{"compound": "tetragonal Ge2 Pd1 Y1 Zn1", "space_group": "I-4m2, tetragonal", "method": "DFT (r2SCAN)", "states at the Fermi level per eV per atom of its element (Y 4d)": 0.37, "states at the Fermi level per eV per atom of its element (Pd 4d)": 0.13, "states at the Fermi level per eV per atom of its element (Zn 3d)": 0.008, "states at the Fermi level per eV per atom of its element (Ge 4s)": 0.019, "states at the Fermi level per eV per atom of its element (Ge 4p)": 0.17}
{"compound": "monoclinic Ir1 La1 O6 Sr2", "space_group": "P21/c, monoclinic", "method": "DFT (r2SCAN)", "states at the Fermi level per eV per atom of its element (Sr 4d)": 0.031, "states at the Fermi level per eV per atom of its element (La 5d)": 0.082, "states at the Fermi level per eV per atom of its element (La 4f)": 0.028, "states at the Fermi level per eV per atom of its element (Ir 5d)": 1.26, "states at the Fermi level per eV per atom of its element (O 2p)": 0.13}
{"compound": "Fe2Si", "space_group": "Cmcm", "method": "DFT (r2SCAN)", "states at the Fermi level per eV per atom of its element (Fe 3d)": 0.82, "states at the Fermi level per eV per atom of its element (Si 3p)": 0.21}
{"compound": "MgPdCuGe", "space_group": "F-43m", "method": "DFT (r2SCAN)", "states at the Fermi level per eV per atom of its element (Pd 4d)": 0.20, "states at the Fermi level per eV per atom of its element (Cu 3d)": 0.081, "states at the Fermi level per eV per atom of its element (Ge 4s)": 0.11, "states at the Fermi level per eV per atom of its element (Ge 4p)": 0.45}
{"compound": "cubic Cu7 Hf6 Zn16", "space_group": "Fm-3m, cubic", "method": "DFT (r2SCAN)", "states at the Fermi level per eV per atom of its element (Hf 5d)": 1.32, "states at the Fermi level per eV per atom of its element (Cu 3d)": 0.078, "states at the Fermi level per eV per atom of its element (Zn 3d)": 0.017}
{"compound": "Fe6NiGaN2", "space_group": "Fm-3m", "method": "DFT (r2SCAN)", "states at the Fermi level per eV per atom of its element (Fe 3d)": 1.21, "states at the Fermi level per eV per atom of its element (Ni 3d)": 0.95, "states at the Fermi level per eV per atom of its element (Ga 4s)": 0.075, "states at the Fermi level per eV per atom of its element (Ga 4p)": 0.12, "states at the Fermi level per eV per atom of its element (N 2p)": 0.11}
{"compound": "Pd13Pt2", "space_group": "P-1", "method": "DFT (r2SCAN)", "states at the Fermi level per eV per atom of its element (Pd 4d)": 1.25, "states at the Fermi level per eV per atom of its element (Pt 5d)": 1.25}
{"compound": "monoclinic P4 Ti1", "space_group": "C2/c, monoclinic", "method": "DFT (r2SCAN)", "states at the Fermi level per eV per atom of its element (Ti 3d)": 1.20, "states at the Fermi level per eV per atom of its element (P 3p)": 0.10}
{"compound": "rhombohedral Au8 Mg1 Pd6", "space_group": "R-3, rhombohedral", "method": "DFT (r2SCAN)", "states at the Fermi level per eV per atom of its element (Pd 4d)": 0.33, "states at the Fermi level per eV per atom of its element (Au 5d)": 0.079}
{"compound": "orthorhombic Ir2 La3 Pt2 Si4", "space_group": "Immm, orthorhombic", "method": "DFT (r2SCAN)", "states at the Fermi level per eV per atom of its element (La 5d)": 0.86, "states at the Fermi level per eV per atom of its element (La 4f)": 0.095, "states at the Fermi level per eV per atom of its element (Ir 5d)": 0.26, "states at the Fermi level per eV per atom of its element (Pt 5d)": 0.28, "states at the Fermi level per eV per atom of its element (Si 3p)": 0.47}
{"compound": "orthorhombic Au2 Te2 Y7", "space_group": "Imm2, orthorhombic", "method": "DFT (r2SCAN)", "states at the Fermi level per eV per atom of its element (Y 4d)": 0.86, "states at the Fermi level per eV per atom of its element (Au 5d)": 0.076, "states at the Fermi level per eV per atom of its element (Te 5s)": 0.010, "states at the Fermi level per eV per atom of its element (Te 5p)": 0.045}
{"compound": "monoclinic Co4 Fe1 Ga1", "space_group": "C2/m, monoclinic", "method": "DFT (r2SCAN)", "states at the Fermi level per eV per atom of its element (Fe 3d)": 0.23, "states at the Fermi level per eV per atom of its element (Co 3d)": 0.81, "states at the Fermi level per eV per atom of its element (Ga 4s)": 0.049, "states at the Fermi level per eV per atom of its element (Ga 4p)": 0.22}
{"compound": "Y3ScPd12", "space_group": "P4/mmm", "method": "DFT (r2SCAN)", "states at the Fermi level per eV per atom of its element (Y 4d)": 0.35, "states at the Fermi level per eV per atom of its element (Sc 3d)": 0.34, "states at the Fermi level per eV per atom of its element (Pd 4d)": 0.26}
{"compound": "monoclinic Ba3 Ga3 Zn8", "space_group": "C2/m, monoclinic", "method": "DFT (r2SCAN)", "states at the Fermi level per eV per atom of its element (Ba 5d)": 0.74, "states at the Fermi level per eV per atom of its element (Zn 3d)": 0.008, "states at the Fermi level per eV per atom of its element (Ga 4s)": 0.028, "states at the Fermi level per eV per atom of its element (Ga 4p)": 0.46}
{"compound": "hexagonal Au2 In3 Ir1 Y3", "space_group": "P-62m, hexagonal", "method": "DFT (r2SCAN)", "states at the Fermi level per eV per atom of its element (Y 4d)": 0.75, "states at the Fermi level per eV per atom of its element (Ir 5d)": 0.54, "states at the Fermi level per eV per atom of its element (Au 5d)": 0.062, "states at the Fermi level per eV per atom of its element (In 5s)": 0.023, "states at the Fermi level per eV per atom of its element (In 5p)": 0.57}
{"compound": "tetragonal In5 Ir1 Zr1", "space_group": "P4/mmm, tetragonal", "method": "DFT (r2SCAN)", "states at the Fermi level per eV per atom of its element (Zr 4d)": 0.96, "states at the Fermi level per eV per atom of its element (Ir 5d)": 0.36, "states at the Fermi level per eV per atom of its element (In 5s)": 0.075, "states at the Fermi level per eV per atom of its element (In 5p)": 0.21}
{"compound": "monoclinic Ni1 Pd1 Sc1", "space_group": "C2/m, monoclinic", "method": "DFT (r2SCAN)", "states at the Fermi level per eV per atom of its element (Sc 3d)": 0.48, "states at the Fermi level per eV per atom of its element (Ni 3d)": 0.25, "states at the Fermi level per eV per atom of its element (Pd 4d)": 0.12}
{"compound": "Ho3Ag4Sn4", "space_group": "Immm", "method": "DFT (r2SCAN)", "states at the Fermi level per eV per atom of its element (Ho 5d)": 0.40, "states at the Fermi level per eV per atom of its element (Ag 4d)": 0.041, "states at the Fermi level per eV per atom of its element (Sn 5s)": 0.014, "states at the Fermi level per eV per atom of its element (Sn 5p)": 0.18}
{"compound": "monoclinic Al1 Cu1 Pd4", "space_group": "C2/m, monoclinic", "method": "DFT (r2SCAN)", "states at the Fermi level per eV per atom of its element (Pd 4d)": 0.25, "states at the Fermi level per eV per atom of its element (Cu 3d)": 0.17, "states at the Fermi level per eV per atom of its element (Al 3p)": 0.23}
{"compound": "tetragonal Al2 Fe3 W1", "space_group": "P4/mmm, tetragonal", "method": "DFT (r2SCAN)", "states at the Fermi level per eV per atom of its element (W 5d)": 0.39, "states at the Fermi level per eV per atom of its element (Fe 3d)": 0.69, "states at the Fermi level per eV per atom of its element (Al 3p)": 0.14}
{"compound": "tetragonal Nb2 Pt1 Ti1", "space_group": "P42/mmc, tetragonal", "method": "DFT (r2SCAN)", "states at the Fermi level per eV per atom of its element (Ti 3d)": 0.73, "states at the Fermi level per eV per atom of its element (Nb 4d)": 0.63, "states at the Fermi level per eV per atom of its element (Pt 5d)": 0.26}
{"compound": "ZrCo2Ga5", "space_group": "I4/mmm", "method": "DFT (r2SCAN)", "states at the Fermi level per eV per atom of its element (Zr 4d)": 0.61, "states at the Fermi level per eV per atom of its element (Co 3d)": 0.77, "states at the Fermi level per eV per atom of its element (Ga 4s)": 0.024, "states at the Fermi level per eV per atom of its element (Ga 4p)": 0.14}
{"compound": "tetragonal Pt12 Ti1 Zn3", "space_group": "P4/mmm, tetragonal", "method": "DFT (r2SCAN)", "states at the Fermi level per eV per atom of its element (Ti 3d)": 0.39, "states at the Fermi level per eV per atom of its element (Pt 5d)": 0.81, "states at the Fermi level per eV per atom of its element (Zn 3d)": 0.014}
{"compound": "hexagonal Au3 Li1 Na2", "space_group": "P63/mmc, hexagonal", "method": "DFT (r2SCAN)", "states at the Fermi level per eV per atom of its element (Au 5d)": 0.057}
{"compound": "hexagonal Ga1 Y1 Zn1", "space_group": "P-6m2, hexagonal", "method": "DFT (r2SCAN)", "states at the Fermi level per eV per atom of its element (Y 4d)": 1.16, "states at the Fermi level per eV per atom of its element (Zn 3d)": 0.020, "states at the Fermi level per eV per atom of its element (Ga 4s)": 0.008, "states at the Fermi level per eV per atom of its element (Ga 4p)": 0.30}
{"compound": "rhombohedral Al7 Ga12 Zn1", "space_group": "R-3, rhombohedral", "method": "DFT (r2SCAN)", "states at the Fermi level per eV per atom of its element (Zn 3d)": 0.018, "states at the Fermi level per eV per atom of its element (Ga 4s)": 0.11, "states at the Fermi level per eV per atom of its element (Ga 4p)": 0.27, "states at the Fermi level per eV per atom of its element (Al 3p)": 0.22}
{"compound": "La6GeAs3P2", "space_group": "C2/m", "method": "r2SCAN+rVV10", "states at the Fermi level per eV per atom of its element (La 5d)": 0.28, "states at the Fermi level per eV per atom of its element (La 4f)": 0.074, "states at the Fermi level per eV per atom of its element (Ge 4s)": 0.002, "states at the Fermi level per eV per atom of its element (Ge 4p)": 2.04, "states at the Fermi level per eV per atom of its element (As 4s)": 0.003, "states at the Fermi level per eV per atom of its element (As 4p)": 0.32}
{"compound": "Ru2HfIn", "space_group": "Fm-3m", "method": "DFT (r2SCAN)", "states at the Fermi level per eV per atom of its element (Ru 4d)": 1.23, "states at the Fermi level per eV per atom of its element (Hf 5d)": 0.50, "states at the Fermi level per eV per atom of its element (In 5s)": 0.12, "states at the Fermi level per eV per atom of its element (In 5p)": 0.49}
{"compound": "Sr5Au4Sn", "space_group": "P4/mmm", "method": "DFT (r2SCAN)", "states at the Fermi level per eV per atom of its element (Sr 4d)": 0.71, "states at the Fermi level per eV per atom of its element (Au 5d)": 0.043, "states at the Fermi level per eV per atom of its element (Sn 5s)": 0.038, "states at the Fermi level per eV per atom of its element (Sn 5p)": 0.48}
{"compound": "tetragonal Ga3 Ge4 Sr2 Zn1", "space_group": "P-4m2, tetragonal", "method": "DFT (r2SCAN)", "states at the Fermi level per eV per atom of its element (Sr 4d)": 0.11, "states at the Fermi level per eV per atom of its element (Zn 3d)": 0.005, "states at the Fermi level per eV per atom of its element (Ga 4s)": 0.068, "states at the Fermi level per eV per atom of its element (Ga 4p)": 0.14, "states at the Fermi level per eV per atom of its element (Ge 4s)": 0.043, "states at the Fermi level per eV per atom of its element (Ge 4p)": 0.22}
{"compound": "triclinic Mo1 V2 W4", "space_group": "P1, triclinic", "method": "DFT (r2SCAN)", "states at the Fermi level per eV per atom of its element (V 3d)": 0.56, "states at the Fermi level per eV per atom of its element (W 5d)": 0.27, "states at the Fermi level per eV per atom of its element (Mo 4d)": 0.28}
{"compound": "cubic Fe4 Hf1 Rh1", "space_group": "F-43m, cubic", "method": "DFT (r2SCAN)", "states at the Fermi level per eV per atom of its element (Hf 5d)": 0.57, "states at the Fermi level per eV per atom of its element (Fe 3d)": 0.59, "states at the Fermi level per eV per atom of its element (Rh 4d)": 0.74}